First-principles data

formula & space group & case & theory & remark & ²⁷Al Fermi contact coupling A$_{iso}$ [MHz] & ²⁷Al anisotropic hyperfine constant b (A∥ = a + 2b) [MHz] \\
\hline
wurtzite AlN & P6$_{3}$mc & calcium atom occupying an aluminum lattice site paired with the nitrogen vacancy (CaAl–VN), charge +1, spin 1/2, about Cs symmetry, nucleus: Al with 3 N at 1.82 to 1.84 Å, 3.75 Å from the atom with the most spin & r²SCAN on HSE06 geometries & the isotropic part lacks core polarization & -4.68 & 2.15 \\